formula & symmetry & system & functional & remark & result \\
\hline
tetragonal SnO & - & C dopant on an O site & DD-RSH-CAM & this charge state isn't settled & shortest C–Sn bond length, q = 0 2.17 Å; displacement of C from the lattice site in charge state 0 0.03 Å; shortest C–Sn bond length, q = -1 2.17 Å; displacement of C from the lattice site in charge state -1 0.02 Å; shortest C–Sn bond length, q = -2 2.16 Å; displacement of C from the lattice site in charge state -2 0.02 Å \\
rutile SnO2 & P42/mnm & C dopant on an O site & HSE & this charge state isn't settled & shortest C–Sn bond length, q = -1 2.06 Å; displacement of C from the lattice site in charge state -1 0.04 Å \\